Computed values

* 4H-SiC (0001)–Mo3S4 interface: r²SCAN with HSE06 band edges (remark: this method failed its lab check) electron barrier 0.74 eV, hole barrier 2.39 eV
* Ti_Pt at the PtSi(001)/Si(001) interface, 0.84×10¹⁴ cm⁻²: r2SCAN (remark: the Fermi level reaches a band edge; an idealized interface; this method failed its lab check) electron barrier 0.69 eV, hole barrier 0.09 eV
* AlGaN2 (0001)–YCu2 interface: r²SCAN with HSE06 band edges (remark: this method failed its lab check) electron barrier 1.40 eV, hole barrier 2.78 eV
* CuPd (110)–wurtzite-structured BeO (11−20) interface: r²SCAN+rVV10 with HSE06 band edges electron barrier 5.35 eV